At the PBEsol level, cubic Li₂MgSi in No. 215 shows a cell length a of 6.336 Å. According to PBE+D3(BJ), a N dopant on a S site (next to 3 W) in trigonal ordered W₀.₅Mo₀.₅SSe in No. 156 (on 1 of 8 sublattice sites) has a cell length a of 3.204 Å, a lattice constant c of 12.34 Å, a mean distance between the dopant and its 3 nearest neighbours of 2.012 Å and a change in cell volume per atom of -1.175 %. At the PBE level, hexagonal Sr₂Ag₅Zn₅ in No. 183 shows a cell length a of 5.742 Å and a lattice constant c of 8.751 Å. At the PBE level, a two-dimensional structure of ordered GeS₀.₅Se₀.₅ shows a cell length a of 3.845 Å, a b-axis length of 8.646 Å and a distance between the outermost atomic planes of 2.636 Å. At the r2SCAN level, In4GaAs2Sb3 in Cm shows a cell length a of 14.71 Å, a b-axis length of 4.451 Å and a lattice constant c of 10.92 Å. According to PBEsol, AlGe10Si in P1 (far pair) has a cell length a of 8.025 Å, a b-axis length of 8.006 Å, a lattice constant c of 10.66 Å and a minimum distance between the two aluminum atoms of 4.669 Å. According to PBE, a Fe dopant on a Ni site in tetragonal NiAl (nickel monoaluminide) in No. 123 (doped with 12.5% iron and biaxially strained by -1% in the (001) plane) has a cell length a of 2.864 Å, a lattice constant c of 2.923 Å, a mean distance between the dopant and its 8 nearest neighbours of 2.488 Å and a change in cell volume per atom of -0.535 %. At the PBE+D3(BJ) level, monoclinic ordered BiSbSe₁.₅Te₁.₅ in No. 8 shows a cell length a of 7.287 Å, a b-axis length of 4.206 Å, a lattice constant c of 19.57 Å, a ρ_calc of 7.147 g/cc, a ⟨d_NN⟩ of 2.978 Å and an average distance between Sb and its 6 nearest neighbours of 2.999 Å.